Simulation summary

α-quartz SiO2 in P3221, no. 154, Zr–H defect pair (Zr_Si–H_i), charge +1, atom: O with 1 H at 0.99 Å, 1 Si at 1.70 Å and 1 Zr at 2.13 Å, 1.0 Å from the defect | r2SCAN | QTAIM atomic charge of O in the ground state: -1.47 e | defect-induced change in the Bader charge on oxygen: 0.15 e